formula & space group & theory & net magnetic moment μ [μB per atom] \\
\hline
K2NaGaP2 & Ibam, no. 72 & r2SCAN+rVV10 & 0.0 \\
Fe6Ni5Rh & Cmmm, no. 65 & DFT-r2SCAN & 1.8 \\